Simulation summary

According to r²SCAN, delafossite CoPtO2 has a mean interband contribution to Im ε between 800 and 2500 nm of 9.9, a mean absorption cross section per unit volume of a small sphere in water at wavelengths from 700 to 1350 nm of 7.1 μm² per μm³ and a mean absorption cross section per unit volume of a small sphere in water at wavelengths from 400 to 700 nm of 16.5 μm² per μm³.
At the r2SCAN+rVV10, from the Fermi surface level, HfTe3 in P21/m, #11 shows a ⟨ħω_p⟩ of 3.61 eV.
According to r²SCAN, Heusler Pd2MnAl (remark: the magnetic order is undecided) has a magnetic moment per atom of 1.09 μB/atom.
According to r2SCAN+rVV10, Co4Ni3 in R3 has a formation energy per atom of 0.00 eV per atom.